First-principles data

compound & symmetry & method & birefringence & n & expt. \\
\hline
LaNbO4 & I41/a & r2SCAN, of the electrons alone, at long wavelengths & 0.049 & 2.081 & LaNbO4 (C2/c): refractive index = 2.2 (at 589 nm, greatest principal value) \\
monoclinic Nd2GaAlO6 & P2_1/c, monoclinic & HSE06, of the electrons alone, at long wavelengths & 0.035 & 2.025 & - \\
HfZr3O8 & I-42m & r2SCAN, of the electrons alone, at long wavelengths & 0.126 & 2.233 & - \\
LaTaO4 & C2/c & r2SCAN, of the electrons alone, at long wavelengths & 0.104 & 2.079 & - \\
Ra3Mo2O9 & R-3m & r2SCAN+U, of the electrons alone, at long wavelengths & 0.169 & 2.186 & - \\
monoclinic AlTaO4 & C2/m, monoclinic & r2SCAN, of the electrons alone, at long wavelengths & 0.087 & 1.911 & - \\
monoclinic Zr(TeO3)2 & P2_1, monoclinic & r2SCAN, of the electrons alone, at long wavelengths & 0.234 & 1.995 & - \\
monoclinic NdHfGeTaO8 & C2, monoclinic & r2SCAN, of the electrons alone, at long wavelengths & 0.040 & 2.113 & - \\
Mg2Hf3Zr2O12 & P-1 & r2SCAN, of the electrons alone, at long wavelengths & 0.072 & 2.054 & - \\
orthorhombic Hf2ZrO6 & Pca2_1, orthorhombic & r2SCAN, of the electrons alone, at long wavelengths & 0.057 & 2.194 & - \\
pyrochlore Lu2Ge2O7 & Fd-3m & r2SCAN, of the electrons alone, at long wavelengths & 0.000 & 2.027 & - \\
orthorhombic Gd2ZrO5 & Cmcm, orthorhombic & HSE06, on the structure from r2SCAN, of the electrons alone, at long wavelengths & 0.046 & 1.882 & - \\